We ran LAK on r²SCAN geometries on an O atom (bonded to 1 In, 1 Ga and 2 Zn; 2.81 Å from the defect) at an O vacancy (charge +2; the missing O was bonded to 1 In and 2 Ga; nearest metals Ga at 2.4 Å, Zn at 2.7 Å, Ga at 2.7 Å, In at 2.8 Å and Zn at 2.8 Å) in melt-quenched amorphous InGaZnO₄ (quench rate 3 K/ps) (remark: such values missed their lab check; a learned potential made the glass) and found that its ¹⁷O quadrupolar coupling constant C_Q is -2.65 MHz.